Calculated properties

Calculations on Tc2Mo3Si3 [Ibam] with r2SCAN meta-GGA yield a magnetic moment of 0.00 μB/atom.

Calculations on SrRbAsO3 [P2_13] with DFT (PBEsol) yield a shear modulus of 12 GPa and a Young's modulus of 33 GPa.

With r2SCAN meta-GGA, we obtain for the (111) facet of CaGeO3 perovskite [Pnma] a surface energy of 1.19 J/m2.

With HSE06 hybrid DFT, we obtain for Cu3Bi2AgO7 [P2/m] a formation energy of -0.62 eV/atom.

Calculations on CaGe2O5 [Pbam] with r2SCAN, quasi-harmonic to first order yield a mean linear thermal expansion at 300 K by r2SCAN of 7.0 10⁻⁶/K, a mean linear thermal expansion from 300 to 1000 K by r2SCAN of 8.7 10⁻⁶/K, a mean Grüneisen parameter at 300 K by r2SCAN of 1.21 and a thermal pressure coefficient at 300 K by r2SCAN of 3.32 MPa/K.

With r2SCAN, Reuss's bound at 300 K, we obtain for Mn4MgS5 [I4/mmm] a Reuss bulk modulus at 300 K by r2SCAN of 78.8 GPa.

Calculations on SnLiSb [P4/nmm] with r2SCAN meta-GGA yield a density of 5.64 g/cm³, an energy above competing phases of 57 meV/atom, a cohesive energy of 2.72 eV/atom and a states at Fermi level of 0.03 per eV per atom.

Calculations on InZr2C [R-3m] with r2SCAN meta-GGA yield a shear modulus of 83 GPa and a Young's modulus of 203 GPa.